Calculated properties

crystal & space group & theory & volume per atom [Å³ per atom] \\
\hline
Fr$_2$MnI$_5$ & I4mm & r²SCAN+U+rVV10 & 48 \\